Calculated properties

Crystal & Symmetry & Functional & Result \\
\hline
Li$_{2}$TiSiO$_{5}$ & No. 15 & HSE06 & theoretical E$_{g}$ (direct) 4.61 eV \\
Sr$_{2}$BiScO$_{6}$ & No. 14 & r2SCANh & volume 14 Å^3/atom \\
MgAl2Se4 & Fd-3m & HSE06 & theoretical E$_{g}$ (direct) 2.66 eV \\
CsInI2 & Fm-3m & r2SCAN+rVV10 & volume 41 Å^3/atom \\
K$_{9}$Mn$_{2}$N$_{6}$ & No. 189 & r2SCAN & maximum magnetic moment on an individual atom 0.41 μ_B \\
AgGaI$_{4}$ & No. 31 & r2SCAN+rVV10 & E$_{form}$ -0.5 eV per atom \\
TlHg$_{3}$O$_{2}$F$_{3}$ & No. 15 & r2SCAN+rVV10 & E$_{form}$ -1.2 eV per atom \\
Na2Co5I12 & P2/m & r2SCAN+U & theoretical band gap 2.0 eV \\
ScBeSi3 & Cmmm & PBE & volume 15 Å^3/atom \\
CsAuTe & No. 51 & HSE06 & theoretical band gap 1.8 eV \\
FeGe$_{2}$As & No. 24 & r2SCAN & crystal density 5.28 g/cm³; formation energy with respect to competing phases 297 meV atom⁻¹; crystal binding energy relative to isolated atoms 3.59 eV per atom; density of states at the Fermi level 0.16 per eV per atom \\
SbC$_{2}$F$_{3}$ & No. 6 & r2SCAN+rVV10 & theoretical volume deformation potential a$_{V}$ of the bandgap -1.11 eV; pressure derivative of the band gap 41.4 meV per GPa; theoretical volume deformation potential of the minimum direct band gap -1.11 eV \\